Computed values

HSE06 gives FrAcF4 (P4/mmm) a calculated direct gap E_g^dir of 7.51 eV, a calculated band gap in the presence of spin-orbit coupling of 7.09 eV and a calculated E_g^dir (with SOC) of 7.21 eV.
r2SCAN predicts that Ba4BiGa (#15) has a Ba–Ga nearest-neighbor distance of 3.46 Å and a Ba–Bi nearest-neighbor distance of 3.68 Å.
r2SCAN gives IrLa2Mg4Rh (#38) an ε′(633 nm) of 1.8 and an imaginary permittivity ε″ at 633 nm of 18.
r2SCAN predicts that C4NTi5 (#71) has a lightness (L*) of 72, a CIE 1976 a* coordinate of 1, a b* coordinate in CIELAB colour space of -1 and a CIELAB chroma C* of 2.
r2SCAN gives K3O3Rh (#2) a density of states effective mass for electrons of 5.3 m0, a conduction band effective density of states N_c at 300 K of 3e+20 cm^-3, a spacing of the two lowest CBs of 0.15 eV, an effective hole mass for density of states calculations of 24 m0, an effective density of states in the valence band at 300 K of 3e+21 cm^-3 and a splitting of the top two valence bands of 0.01 eV.
r2SCAN+U gives Cr2O4Sr (#11) a total magnetic moment per atom of 0.00 μB/atom.
r2SCAN+U+rVV10 gives Br9Cr2Cs3Sr (#164) an average Bader charge of Cs of 0.86 e, an average Bader charge of Sr of 1.55 e, an average Bader charge of Cr of 1.28 e and an average Bader charge of Br of -0.74 e.
r2SCAN+rVV10 predicts that NaTl2RuCl6 (Fm-3m) has a mean atomic volume of 24.9 Å³ per atom.
r2SCAN gives NiPd5Sc6 (#71) a PDOS(E_F) of scandium 3d orbitals per eV per atom of Sc of 0.63, a PDOS(E_F) of nickel 3d orbitals per eV per atom of Ni of 0.48 and a PDOS(E_F) of palladium 4d orbitals per eV per atom of Pd of 0.18.
r2SCAN gives NiSb2Sc6 (#189) a wavelength of the dip in reflectivity of 600 nm and a reflectance at the dip of 39 %.
r2SCAN predicts that Am2Ge2O7 (#227) has a Ge–O nearest-neighbor distance of 1.93 Å and an Am–O nearest-neighbor distance of 2.19 Å.
r2SCAN gives Cm2SiO4(CO3) (#2) a Cm 6d orbital occupancy per atom of 1.1, a center of gravity of occupied Cm 6d states relative to the valence band edge E_v of -3.64 eV, a Cm 5f orbital occupancy per atom of 7.1, a center of gravity of occupied Cm 5f states relative to the valence band edge E_v of -0.73 eV, an occupation n_3p per Si atom of 0.9 and an occupied Si 3p band centre relative to the VBM of -4.34 eV.